formula & space group & system & theory & remark & result \\
\hline
Ge3Se2S & Amm2 & - & r2SCAN+rVV10 & - & volume 23.0 Å³/atom \\
IrPt$_3$Ni$_3$(10$\bar{1}$1) surface & No. 148 & 11.0-Å-thick slab & HISS & - & work function 5.03 eV \\
Pd2Ge & P31m & Ni substituting for Ge (site 1 of 2), 1 in 9 & r2SCAN meta-GGA & - & lattice constant a 6.825 Å; lattice constant c 3.326 Å; mean distance from the doped site to its 9 nearest neighbours 2.582 Å; change in volume per atom -0.808 % \\
Al$_5$P$_2$As$_3$(100) surface & No. 5 & 4.4-Å-thick slab & DFT-LDA & doubtful: the gap is so narrow that the bands may be crossed or inverted & calculated band gap 0.06 eV \\